Computed values

Formula  Case  Theory  Remark  net growth per cycle (GPC) of Rh at 300 °C [atoms/nm²]  net growth per cycle (GPC) of Rh at 400 °C [atoms/nm²]
thermal Rh ALD (precursor: Rh(COD)Cp, reactant: H₂, substrate: Rh(100))  doses: 10 Pa for 2 s then 100 Pa for 10 s, with 5 s purges, cod: 1,5-cyclooctadiene  a mean-field microkinetic model on optB88-vdW//rev-vdW-DF2 (worse than guessing on published processes)  this model missed its lab check; the model has no sink for the precursor's carbon, so any that stays limits growth; self-limited growth, with solid C favoured  0.26  0.30